Task: estimate the HSE06@PBE result for Mo4S3Se3Te2 (space group Pm).
Answer: calculated band gap Eg 0.95 eV